Compound, Symmetry, Theory, Formation enthalpy [eV atom⁻¹]
Pt6Mg2B, Fm-3m, r2SCAN, -0.71